crystal & space group & system & functional & remark & defect formation enthalpy ΔH$_f$ [eV] \\
\hline
HfZrV$_4$ & F$\bar{4}$3m, cubic & neutral point defect Va$_\text{V}$, 24-atom supercell, referenced to the pure elements & r²SCAN & - & 1.96 \\
HfPd$_8$Al$_2$ & Immm, orthorhombic & neutral point defect Hf$_\text{i}$, 33-atom supercell, referenced to the pure elements & HSE & doubtful: it includes the strain energy of another functional's geometry & -1.53 \\
Zn$_6$S$_3$Se$_2$Te & P3m1, trigonal & neutral point defect Va$_\text{Se}$ (site 2 of 2), 36-atom supercell, referenced to the pure elements & BEEF-vdW & doubtful: it includes the strain energy of another functional's geometry & 3.11 \\
NbMo$_3$S$_3$Se$_5$ & Cm, monoclinic & neutral point defect Va$_\text{Se}$ (site 5 of 5), 24-atom supercell, referenced to the pure elements & HSE & doubtful: it includes the strain energy of another functional's geometry & 3.10 \\
Y$_3$Sb & P1, triclinic & neutral point defect H$_\text{i}$, 32-site supercell, μ_Y at the Y-rich limit & HSE & doubtful: it includes the strain energy of another functional's geometry & -1.08 \\
Hf$_8$CN$_7$ & P2/m, monoclinic & neutral point defect Va$_\text{N}$ (site 4 of 5), 32-atom supercell, referenced to the pure elements & HSE & doubtful: it includes the strain energy of another functional's geometry & 3.40 \\
Ti$_3$AgAl$_4$ & P2/m, monoclinic & neutral point defect Va$_\text{Al}$ (next to 2 Ag, 4 Al and 6 Ti), 32-atom supercell, referenced to the pure elements & r²SCAN & - & 2.53 \\
Ni$_3$CuAl$_4$ & Im$\bar{3}$m, cubic & neutral point defect Cu$_\text{Al}$, 32-atom supercell, referenced to the pure elements & MACE-MPA-0 (machine-learned potential) & - & 0.69 \\
RuPt$_2$CuAl$_8$ & P422, tetragonal & neutral point defect Ru$_\text{Pt}$ (next to 8 Al and 2 Cu), 24-atom supercell, referenced to the pure elements & r²SCAN & - & 0.76 \\
PdAgO$_2$ & C2/m, monoclinic & neutral point defect Ag$_\text{Pd}$ (6-fold site), 24-atom supercell, referenced to the pure elements & HSE & doubtful: it includes the strain energy of another functional's geometry & 3.38 \\
MgIn2VO6 & R3 & neutral Mg-on-In antisite (site 2 of 2), 40-atom cell, from the pure elements & r²SCAN & doubtful: the run may have ended in a false, metastable or unconverged electronic or spin state & -2.76 \\
WPt$_6$In & P4/mmm, tetragonal & neutral point defect In$_\text{Pt}$ (next to 4 In and 8 Pt), 32-atom supercell, referenced to the pure elements & SG4 & doubtful: it includes the strain energy of another functional's geometry & 0.78 \\
YPd$_8$Cu$_4$ & C2/m, monoclinic & neutral point defect Va$_\text{Cu}$, 26-atom supercell, referenced to the pure elements & GGA-PBEsol & - & 1.39 \\
Mg$_3$Ag$_4$Al & R$\bar{3}$m, rhombohedral & neutral point defect Mg$_\text{Al}$, 32-atom supercell, referenced to the pure elements & GGA-PBEsol & - & -0.13 \\
NbMoS2Se2 & P-1 & neutral Nb vacancy, 24-atom cell, from the pure elements & rVV10 & doubtful: it relaxed to a cell whose proportions differ from the given one's by over 8% & 4.88 \\
Ba$_2$ZrSnO$_6$ & P4/mmm, tetragonal & neutral point defect Va$_\text{O}$ (next to 2 Zr), 30-atom supercell, referenced to the pure elements & HSE & doubtful: it includes the strain energy of another functional's geometry & 6.84 \\